Computed values

C in Fd-3m was studied in G0W0+BSE, where its BSE refractive index at 589 nm equals 2.460. Experimentally, C (Fd-3m) has a refractive index of 2.42 (diamond, at 514.5 nm).
Al3PtNb2 in No. 65 was studied in r2SCAN meta-GGA, where its D_calc equals 8.040 g/cm³, its avg. NN distance rNN equals 2.707 angstrom, its lattice parameter a equals 3.631 angstrom, its b-axis lattice constant equals 12.26 angstrom, its c-axis lattice parameter equals 4.284 angstrom and its average distance from the Nb site to its 12 nearest neighbors equals 2.841 angstrom.
Within DFT-LDA, MoCs2OF5 in No. 107 is found to have a max. atomic spin moment ms of 0.943 μB.
Zr2S3Se in No. 6 was studied in r²SCAN+rVV10, where its me* equals 0.62 mₑ.